Within r2SCAN+rVV10, CsCaHgCl<sub>5</sub> (C2/c) is found to have a mean Bader charge (Cs) of 0.88 e, a mean Bader charge (Ca) of 1.60 e, a mean Bader charge (Hg) of 0.91 e and a mean Bader charge (Cl) of -0.68 e.